{"formula": "the insertion of AlCl into H3Si-SiH2F", "xc": "CCSD(T) at the basis limit", "E(TS) − E(separated reactants) for insertion [kJ mol⁻¹]": 94.45, "reaction energy ΔE [kJ mol⁻¹]": -60.28}
{"formula": "the insertion of Si(OH)2 into H3Si-SiH3", "xc": "ωB97M-V (Psi4)", "E(TS) − E(separated reactants) for insertion [kJ mol⁻¹]": 124.06, "reaction energy ΔE [kJ mol⁻¹]": -90.96, "singlet–triplet splitting of the attacking species [kJ mol⁻¹]": 302.85}
{"formula": "insertion of AlCl into the Cl₂HSi–OH bond", "xc": "CCSD(T) at the basis limit", "E(TS) − E(separated reactants) for insertion [kJ mol⁻¹]": 59.16, "reaction energy ΔE [kJ mol⁻¹]": -86.61}
{"formula": "the insertion of SnHCl into H3Si-PH2", "xc": "CCSD(T) at the basis limit", "E(TS) − E(separated reactants) for insertion [kJ mol⁻¹]": 84.17, "reaction energy ΔE [kJ mol⁻¹]": -76.14}
{"formula": "oxidative addition of the ClH₂Si–Cl bond to SiCl₂", "xc": "MP2 (PySCF, basis: jun-cc-pV(Q+d)Z)", "E(TS) − E(separated reactants) for insertion [kJ mol⁻¹]": 31.57}
{"formula": "insertion of SiH₂ into the H₃C–SiH₂CH₃ bond", "xc": "CCSD(T) at the basis limit", "E(TS) − E(separated reactants) for insertion [kJ mol⁻¹]": 43.78, "reaction energy ΔE [kJ mol⁻¹]": -215.76}
{"formula": "insertion of BF into the H₃Si–SiH₃ bond", "xc": "ωB97M-V (PySCF)", "E(TS) − E(separated reactants) for insertion [kJ mol⁻¹]": 110.39}
{"formula": "the insertion of AlBr into H3Si-SnH3", "xc": "CCSD(T) at the basis limit", "E(TS) − E(separated reactants) for insertion [kJ mol⁻¹]": 81.65, "reaction energy ΔE [kJ mol⁻¹]": -81.29}